Calculated properties

- α-cristobalite SiO2(101) with 4.9 single silanols per nm², etch step (*O)3SiF + HF(g) + H2O(g) → (*O)2SiF2 + *OH + H2O(g) (HF breaking the Si-O back bond, with H2O as the proton's relay; biaxially strained by -4%), 1.50 nm² cell: HSE06-D3(BJ)//r²SCAN+rVV10 with a CCSD(T) cluster correction (remark: not checked against measurements; a better way to the gas may need less) desorption energy of the gas-phase product 0.33 eV